Simulation summary

rev-vdW-DF2 gives SiCl₄* dissociation to SiCl₃* + Cl* at the (111) surface of molybdenum (remark: this method missed its lab check; it probably has a faster way to split; no saddle, as the path falls straight to the products; a reactant or product has no intact minimum; further bonds break past the saddle) a barrier along the proposed path, relative to the gas-phase reactant of -0.99 eV.

optB88-vdW//rev-vdW-DF2 gives O₃* dissociation to O₂* + O* on O/Ir(111) with an initial coverage of 5.8 O atoms/nm² (1.03 nm² cell) (remark: the same calculation in rev-vdW-DF2 missed its lab check on clean surfaces' barriers; any barrier to entering the layer is left out; no saddle was found on the path) a barrier along the proposed path, relative to the gas-phase reactant of -2.53 eV.